Compound, Space group, Case, Functional, Remark, Surface energy γ [J m⁻²], measured
V4Cr2N7, P-6m2, (10-13) face, r2SCAN, -, 2.61, -
IrMg2H5, P4/nmm, (101) face, r2SCAN, -, 0.51, -
CaAlO4B, Ccc2, (010) face, r2SCAN, -, 0.44, -
copper(II) metavanadate (CuV2O6), C2/c, (100) face, r2SCAN, -, 0.64, -
Mo3Ta2Mg2N8, Cmcm, (001) face, r2SCAN, may be polar, 2.71, -
PbPd4, I4/m, (231) face, r2SCAN, -, 1.25, -
W2RuN, P-6m2, (10-10) surface, r2SCAN, -, 3.16, -
palmierite-type strontium orthovanadate, -, (11-20) face, r2SCAN, -, 0.79, -
LaCaN3, P4/nmm, (111) face, r2SCAN, -, 0.69, -
double perovskite TaInSr2O6, -, (010) face, r2SCAN, -, 1.36, -
CaO, P63/mmc, (10-10) surface, r2SCAN, -, 0.84, "CaO (Fm-3m): mean surface energy 1.37 J/m² (powder, 296 K, surface enthalpy from heat of solution, heat of dissolution)"
Sn15MoGe16Si31Br, P1, (001) face, r2SCAN, -, 0.92, -